DFT results

Ag2Sb2SeS5 (Cm); r2SCAN; mean nearest-neighbour distance of Se: 2.237 angstrom; mean nearest-neighbour distance of S: 2.311 angstrom
Y4Lu (I4/m); r2SCAN; ρ: 5.448 g/cm³; average nearest-neighbor distance: 3.554 angstrom; unit-cell parameter a: 8.001 angstrom; c-axis length: 5.052 angstrom; mean bond length between the Lu site and its 12 nearest neighbours: 3.572 angstrom
Ba6Bi2SbBr3 (C2/m); r2SCAN (remark: doubtful); CBM effective mass: 0.42 m_0
Cu2MoTi (Imm2); PBEsol; c-axis Drude plasma frequency: 3.936 eV; product of resistivity and electron mean free path, averaged over directions: 10.74 10⁻¹⁶ Ω m²; ρλ perpendicular to the c-axis: 13.05 10⁻¹⁶ Ω m²; (ρλ)_c: 7.933 10⁻¹⁶ Ω m²; Poisson's ratio νH in the Hill approximation: 0.397
TiCaLi2O4 (I-42m); PBEsol+DMFT; highest long-lived on-site d-electron moment in the paramagnetic (PM) phase: 0.000 μB; instantaneous d-shell moment (maximum over sites): 1.216 μB
InCuSb (P4/nmm); r2SCAN; mean atomic volume: 22.2 Å3/atom
Y3LuB4 (Cm), -0.8% biaxial strain in the (001) plane; r2SCAN; frequency of the lowest Γ-point optical mode (negative values denote imaginary frequencies): 111.3 cm-1
Pb4Mn (Im-3m); HSE06; magnetic moment: 0.85 Bohr magnetons per atom
zirconium orthogermanate (ZrGeO4) (I41/a); HSE06; calculated energy band gap: 5.80 eV
MgCaLi2Br5Cl (P1); r2SCAN; CBM effective mass: 0.36 m_0
Na2NiPd2Se4 (Fmmm); PBE0; calculated energy band gap: 1.51 eV
CuAl4 (R-3m); r2SCAN; ρ: 3.818 g/cm³; average nearest-neighbor distance: 2.667 angstrom; unit-cell parameter a: 2.785 angstrom; c-axis length: 33.30 angstrom; mean bond length between the Cu site and its 12 nearest neighbours: 2.687 angstrom